Formula & Symmetry & System & Functional & Result & experiment \\
\hline
3C-Ag & - & - & PBEsol & elastic stiffness c44 53.21 GPa & C44 46.1 GPa (A1, single crystal, 298 K, adiabatic) \\
tetragonal LaCsP2O7 & P4/mmm, #123 & - & SevenNet-l3i5 (machine-learned potential) & lowest ω_opt(Γ) (< 0 if imaginary) -334.9 cm-1 & - \\
monoclinic NbTaO5 & Pm, #6 & -1% (010) biaxial strain & CHGNet 0.3.0 (machine-learned potential) & volume per atom 14 Å³/atom & - \\
SrBiS2F & - & sheet & PBEsol & mh* (harmonic average over directions) 0.100 m0 & - \\